Computed values

HSE06@PBE predicts that weberite-type Y3TaO7 (C2221, orthorhombic) (+1% uniaxial strain parallel to [010]) has a calculated smallest direct gap of 5.692 eV.
rev-vdW-DF2 predicts that HfZrSnS6 (P3m1, trigonal) has a volume of 21.8 Å³/atom.
PET-OMat-S (machine-learned potential) predicts that Pb4SSe2Te (Pmm2, orthorhombic) (at 1.5 GPa) has a volume of 29.9 Å³/atom.
PBE+U predicts that Rb4Fe3ZnF12 (R-3m, rhombohedral) has a largest spin moment on one atom of 3.780 μB.
SevenNet-l3i5 (machine-learned potential) predicts that PbSiGe2 (P3m1, trigonal) (-2.25% uniaxial strain parallel to [11-20]) has an energy relative to the unstrained cell of 2.279 meV/atom and a uniaxial stress, positive in tension of -1.157 GPa.
DFT-LDA gives altaite (PbTe) (remark: doubtful) a static dielectric constant of 188.5. In experiments on it, the static permittivity is 428 (298 K).
SevenNet-l3i5 (machine-learned potential) gives Sb2TaOsO8 (I-4, tetragonal) (remark: without LO-TO splitting) a highest zone-center phonon frequency of 799 cm-1.
WC gives Pb2ZnH6 (I4/mmm) a density of states at the Fermi level of 0.138 states/eV per atom.